Simulation summary

(110)-oriented LuAuSn surface (F-43m, cubic), 4.7 Å slab by DFT-r2SCAN => electron affinity χ 3.59 eV